First-principles data

Task: estimate the r2SCAN ΔSCF on r2SCAN+rVV10 geometries result for an O atom (in C2H5Cl2HfO2; bonded to H, C and Hf) of the adsorbed product of the step O-HfCl3* + glycol → O-HfCl2(OCH2CH2OH)* + HCl (earlier: HfCl4 binds at O-H and loses Cl as HCl) on α-cristobalite SiO2(101) with 4.9 Q³ silanols/nm² (adsorbate coverage of 0.61 per nm²) (remark: not checked against measurements; the product may have lower forms).
Answer: core-level O 1s binding-energy shift (relative to O bonded to H and C in gaseous glycol, the mean over its unlike such atoms) 1.36 eV, initial-state part of the O 1s shift (relative to O bonded to H and C in gaseous glycol, the mean over its unlike such atoms) 2.45 eV and final-state (screening) part of the O 1s shift (relative to O bonded to H and C in gaseous glycol, the mean over its unlike such atoms) -1.09 eV

Q: What does LAK ΔSCF on r2SCAN geometries give for an O atom (neighbours Ga at 1.83 Å (which has 4 O), In at 2.10 Å (5 O), In at 2.30 Å (5 O)) in amorphous InGaZnO4 (cooled at 270 K/ps) (defect-free, quenched sample 3) (remark: not checked against measurements; a learned potential made the glass)?
A: The O 1s binding energy relative to the average for oxygen in the defect-free film is -0.16 eV.